First-principles data

wurtzite GaN, Sc_Ga-H_i associate, μ_tot(q = 0) = 1 μB, μ_tot(q = -1) = 0 μB by HISS (remark: one charge is never the lowest (negative U); the pair isn't bound at some charges; this method missed its lab check) => trap level Et − Ev (0/−1) 1.90 eV, trap depth Ec − Et (0/−1) 2.16 eV
gaseous MoH(CO)5⁺, singlet, cation of: pentacarbonylhydridomolybdenum by ωB97X-D3(BJ) => zero-point energy 1.344 eV
amorphous gallium zinc oxide with an atomic Ga:Zn ratio of 1:1, Zn atom (bonded to 4 O at 1.93 to 2.14 Å), pristine, quenched model 2 by HSE06 on r²SCAN geometries (remark: such values missed their lab check; a learned potential made the glass) => electric quadrupole interaction constant C_Q(⁶⁷Zn) 24.5 MHz
entrance-channel complex of the gas-phase TiBr4 + SiCl3 → TiBr3 + SiBrCl3 abstraction, doublet state by r²SCAN-D4//ωB97X-D3(BJ) (remark: not checked against measurements) => relative enthalpy ΔH at 298 K (isolated reactants taken as zero) -15.8 kJ mol⁻¹